DFT results

At the r²SCAN level, Ni<sub>5</sub>Ru<sub>4</sub> (I4/mmm, tetragonal) shows an elastic constant C33 of 410.6 GPa, an elastic constant C44 of 157.4 GPa, a Poisson's ratio (Hill average) of 0.300, a longitudinal speed of sound in a polycrystal of 6.301 km/s, a transverse speed of sound in a polycrystal of 3.366 km/s and an elastic Debye temperature of 490.0 K.
According to optB88-vdW, K2MgCl2I2 (I4/mmm) has a volume of 31.2 Å³/atom.
At the PET-MAD-S 1.6 (machine-learned potential) level, ordered Hf<sub>0.5</sub>Ti<sub>1.5</sub>N (P4mm, tetragonal) (uniaxial strain ε = +0.75% along [001]) shows a volume of 13.0 Å³/atom.
According to GGA-PBEsol, O<sub>4</sub>PbSr<sub>3</sub> (Pm-3m, cubic) has a bulk modulus of 96 GPa.